an AbA–BcB–CaC–BcB–CaC–BcB-stacked 6-layer WS2 slab (stacking listed bottom to top, anions in uppercase) was studied in HSE06-D3(BJ) on r2SCAN+rVV10 geometries (remark: not checked against measurements), where its out-of-plane potential difference (top minus bottom, in vacuum) equals -49.3 mV and its OOP 2D polarization (positive when pointing up) equals -0.437 pC/m.

a bilayer of ZrSSe (Se-Zr-S from the bottom) on ZrSe2 in AbC AcB stacking (sites lettered from the bottom, anions in capitals, strained to a common lattice) was studied in HSE06-D3(BJ) on r2SCAN+rVV10 geometries (remark: not checked against measurements), where its out-of-plane potential difference (top minus bottom, in vacuum) equals 134.8 mV.